DFT results

Within hybrid DFT (HSE06), the vacancy–H complex ($\mathrm{v_{In}}$–$\mathrm{H_{i}}$) in c-diindium trioxide (charge -1, spin 1/2, on the In site with 6 O at a mean 2.19 Å, about C1 symmetry, nucleus: In with 6 O at 2.13 to 2.25 Å, 2.25 Å from the atom with the most spin) (remark: this charge is never the stable one) is found to have a quadrupole coupling eQVzz/h of ¹¹⁵In of 167 MHz, a field-gradient asymmetry η of 0.86, a net spin on the atom (in its Voronoi cell) of -0.006 electrons, a net s spin on the atom (in its PAW sphere) of -0.003 electrons, a net p spin on the atom (in its PAW sphere) of -0.005 electrons and a net d spin on the atom (in its PAW sphere) of -0.001 electrons.